Calculated properties

Calculations on rhombohedral rhenium diboride (ReB2) (R-3m) with r²SCAN yield an electronic density of states near the Fermi level (within about 0.2 eV) of 0.270 states/eV per atom. With GGA-PBEsol, we obtain for cubic ScZr3C (Pm-3m) an electronic density of states near the Fermi level (within about 0.2 eV) of 0.976 states/eV per atom, an arithmetic mean of the Voigt and Reuss shear moduli of 65.03 GPa, an E_Hill of 166.2 GPa, a stiffness matrix element C11 of 220.0 GPa, a stiffness matrix element C12 of 77.30 GPa and a stiffness matrix element C44 of 61.11 GPa.